[r²SCAN] C (Fd-3m, cubic), H–Mg defect pair (H_{i}–Mg_{C}), charge -1, Cs symmetry, local vibrational mode: the 3rd highest of 4, mostly of atoms other than the defect's H and Mg (remark: may depend on the cell's size and k-points): ²⁴Mg → ²⁶Mg isotope shift of the harmonic frequency (defect Mg atom substituted) = -4.9 cm⁻¹
[GGA-PBEsol] cubic Y2O3 (Ia-3), Ga migration by the interstitial mechanism, path: the lowest for long-range travel, charge +3 (remark: not checked against measurements): migration barrier = 1.29 eV, migration volume (positive if pressure raises the barrier) = -3.1 Å³, strain derivative of the migration barrier for biaxial strain in the (001) plane (tensile positive), minimum over orientations = -18 meV/%, biaxial strain sensitivity of the activation energy for migration, (001) plane, tension positive, signed maximum over orientations = 64 meV/%, smallest signed change in migration barrier per unit tensile strain over all orientations, uniaxial stress along [110] = -51 meV/%, highest change in migration barrier per unit tensile strain over all orientations, uniaxial stress along [110] = 81 meV/%
[rev-vdW-DF2] the reaction ScCp2Cl* → ScCp2* + Cl* on Al/Sc-terminated Al3Sc(111) precovered with 3.4 CH3CH(CH2)CH3 per nm², 2.03 nm² cell (remark: the barrier may be too high, as the path starts above the reactants' lowest state): length of the breaking Sc-Cl bond in the transition state = 3.86 angstrom, ν_imag of the transition state (magnitude, slab frozen) = 71 cm⁻¹, net Bader charge of the adsorbate at the transition state = -0.23 e, ZPE difference between transition state and initial state = 0.02 eV
[r²SCAN] 4H-SiC, Zn replacing Si, on the hexagonal site of Si, net spin 3 μB at charge +1 and 2 μB at charge 0 (remark: the spin is unsure; one charge would lose its carrier to a band): total mass-weighted distortion ΔQ (+1/0) = 0.75 amu^½ Å, ΔR_max between charge states +1 and 0 = 0.07 angstrom